DFT results

1. Na3BiO4 [P2/c]: HSE06 lattice thermal conductivity along the a axis at 300 K from the Boltzmann transport equation with HSE06 2.52 W/m·K, lattice thermal conductivity along the b axis at 300 K from the Boltzmann transport equation with HSE06 2.03 W/m·K, component of the lattice thermal conductivity tensor along c at 300 K (DFT-HSE06, BTE) 3.01 W/m·K, phonon mean free path at 50% cumulative lattice thermal conductivity at 300 K (BTE, HSE06) 19.5 nm, orientation-averaged phonon thermal conductivity at 300 K excluding phonon-isotope scattering (BTE with the HSE06 hybrid functional) 2.51 W/m·K, four-phonon scattering fraction for heat-carrying phonons at 300 K (BTE, HSE06) 14.3 %